Computed values

amorphous Al2O3 with 7.2 OH per nm², diethylzinc adsorbed on a full inhibitor layer of aniline (bound by aniline + OH* → C6H6N* + H2O; 4.5 per nm²), less one molecule per cell,, 1.11 nm² cell by transition-state theory on HSE06-D3(BJ)//r²SCAN+rVV10 (remark: not checked against measurements; crowded by its periodic images; one patch of a glass that a learned potential made; the slab has a lower form; with estimated vibrations) => activation energy of non-dissociative desorption at 250 °C (Arrhenius) 0.52 eV, base-10 logarithm of the rate constant for desorption of the intact molecule in s⁻¹ at 150 °C 10.8, base-10 logarithm of the rate constant for desorption of the intact molecule in s⁻¹ at 250 °C 12.0, base-10 logarithm of the rate constant for desorption of the intact molecule in s⁻¹ at 350 °C 12.8
bare noncrystalline HfO2, reaction [C6H5N]H* + Hf(NMe2)4 → [C6H5N]Hf(NMe2)3* + HNMe2 (Hf(NMe2)4 = tetrakis(dimethylamido)hafnium) at a full inhibitor layer of aniline (bound by aniline → C6H6N* + H*; 1.7 per nm²), less one molecule per cell,, cell footprint 1.19 nm², gas pressure set to 10 Pa by transition-state theory on optB88-vdW//r²SCAN+rVV10 (remark: not checked against measurements; one patch of a glass that a learned potential made; the reference layer relaxed to a lower form; with estimated vibrations) => decadic logarithm of the rate coefficient in s⁻¹ for reaction out of the adsorbed state at 250 °C 1.5
clean W(110), reaction C5H14NSi* + H2 → SiMe3(NMe2) + H* at a full inhibitor layer of (dimethylamino)trimethylsilane (bound by SiMe3(NMe2) → SiC5H14N* + ½ H2; 2.0 per nm²), 1.48 nm² periodic slab model by RPBE//r²SCAN+rVV10 (remark: r2SCAN+rVV10 missed its lab check on layers' densities and losses) => E(adsorbed products) − E(separated reactants) -0.53 eV, ΔE_r for non-interacting reactants going to non-interacting products -1.45 eV, by-product desorption energy -0.92 eV
bare Ru(0001), tetrakis(dimethylamido)hafnium adsorbed on a full inhibitor layer of p-toluidine (bound by toluidine → C7H8N* + ½ H2; 1.9 per nm²), 1.57 nm² cell, gas at 10 Pa by transition-state theory on r²SCAN+rVV10 (remark: not checked against measurements; with estimated vibrations) => lg θ_eq for molecular adsorption at 250 °C, with no reactions considered -7.7